Computed values

Ni<sub>5</sub>Co<sub>3</sub> (I-4m2, No. 119); PBEsol; lowest optical phonon at the zone centre (negative if imaginary) 164.1 cm⁻¹